{"formula": "Mg2TaN3", "sg": "C2/m", "xc": "r²SCAN", "hole eff. mass (b direction) [m₀]": 0.61, "effective mass of holes at 2° to the a-axis [m₀]": 0.62, "mh* (2° from c*) [m₀]": 2.0}
{"formula": "MnLuSi", "sg": "Pnma, no. 62", "xc": "r²SCAN", "absorptive part of the interband relative permittivity at 0.5 eV": 35, "absorptive part of the interband relative permittivity at 0.75 eV": 29, "absorptive part of the interband relative permittivity at 1 eV": 24, "absorptive part of the interband relative permittivity at 1.25 eV": 26, "absorptive part of the interband relative permittivity at 1.5 eV": 25, "absorptive part of the interband relative permittivity at 2 eV": 14}
{"formula": "Ir₃NiCo₄", "sg": "C2/m, no. 12", "xc": "r²SCAN", "N(EF) including spin-orbit coupling [per eV per atom]": 0.95, "binding energy per atom relative to free atoms (SOC included) [eV per atom]": 5.23}
{"formula": "SnTl₃K₃O₈", "sg": "R3̄m, no. 166", "case": "recoil-free γ-ray resonance absorption by tin-119", "xc": "r²SCAN", "Sn IS vs. CaSnO₃ or SnO₂ [mm/s]": 0.33, "quadrupolar splitting for Sn [mm/s]": -0.41, "EFG tensor eigenvalue Vzz for Sn [×10²¹ V/m²]": 4.93, "asymmetry parameter η of the Sn EFG tensor": 0.00}
{"formula": "CdCeCl₆", "sg": "C2/m, no. 12", "xc": "r²SCAN+rVV10", "electron density-of-states effective mass [m₀]": 46, "300 K effective density of conduction-band states NC [cm⁻³]": 7.9e+21, "E_CB2 − E_CB1 [eV]": 0.10, "hole effective mass mp* [m₀]": 2.2, "mh* (∥ layers) [m₀]": 2.7, "density-of-states mass md* for holes [m₀]": 4.9}
{"formula": "Bi₄Ba₃", "sg": "Cmcm, no. 63", "xc": "r²SCAN+rVV10", "ε′(633 nm)": 2.6, "imaginary permittivity ε″ at 633 nm": 17}
{"formula": "Sr2CaMg3Sn4", "sg": "P-4m2", "xc": "r²SCAN", "ρλ along the worst axis [×10⁻¹⁶ Ω m²]": 425}
{"formula": "Mg₂Ba", "sg": "Fd3̄m, no. 227", "xc": "r²SCAN", "ε′(633 nm)": -10, "imaginary permittivity ε″ at 633 nm": 8.7}
{"formula": "CrBaTlCl₆", "sg": "P3̄1c, no. 163", "xc": "r²SCAN+U+rVV10", "E_f [eV per atom]": -1.80}
{"formula": "InPt₈Y₃", "sg": "R3m, no. 160", "xc": "r²SCAN", "Y 4d projected DOS at the Fermi level (states/eV per Y atom)": 0.69, "Pt 5d projected DOS at the Fermi level (states/eV per Pt atom)": 0.42, "In 5s projected DOS at the Fermi level (states/eV per In atom)": 0.059, "In 5p projected DOS at the Fermi level (states/eV per In atom)": 0.84}
{"formula": "Fe₄Sb₁₂Te", "sg": "Im3̄, no. 204", "xc": "r²SCAN", "magnitude of the Fe spin magnetic moment with spin-orbit coupling [μB]": 2.02}
{"formula": "PtSeS", "sg": "C2/m, no. 12", "xc": "r²SCAN+rVV10", "elastic stiffness C46 [GPa]": -5.5}
{"formula": "TiFeIrAl", "sg": "F-43m", "xc": "r²SCAN", "⟨V_Bader⟩(Ti) [Å^3]": 8.6, "⟨V_Bader⟩(Fe) [Å^3]": 14.1, "⟨V_Bader⟩(Ir) [Å^3]": 24.9, "⟨V_Bader⟩(Al) [Å^3]": 5.0}
{"formula": "PdNi₄La₂Ge₃", "sg": "P4̄m2, no. 115", "xc": "r²SCAN", "lanthanum 5d occupation number per atom": 2.2, "EF-referenced center of mass of the occupied La 5d partial DOS [eV]": -2.76, "lanthanum 4f occupation number per atom": 0.2, "EF-referenced center of mass of the occupied La 4f partial DOS [eV]": -1.87, "nickel 3d occupation number per atom": 8.9, "EF-referenced center of mass of the occupied Ni 3d partial DOS [eV]": -1.84}
{"formula": "Al₃La₂Si", "sg": "Pmm2, no. 25", "xc": "r²SCAN", "absorptive part of the interband relative permittivity at 0.5 eV": 16, "absorptive part of the interband relative permittivity at 0.75 eV": 10, "absorptive part of the interband relative permittivity at 1 eV": 18, "absorptive part of the interband relative permittivity at 1.25 eV": 29, "absorptive part of the interband relative permittivity at 1.5 eV": 32, "absorptive part of the interband relative permittivity at 2 eV": 16}
{"formula": "YNH₃Br₃", "sg": "P1̄, no. 2", "xc": "r²SCAN+rVV10", "yttrium 4d occupation number per atom": 1.3, "occupied Y 4d band center relative to the valence band maximum [eV]": -1.80, "nitrogen 2p occupation number per atom": 4.3, "occupied N 2p band center relative to the valence band maximum [eV]": -4.84, "hydrogen 1s occupation number per atom": 0.4, "occupied H 1s band center relative to the valence band maximum [eV]": -6.14}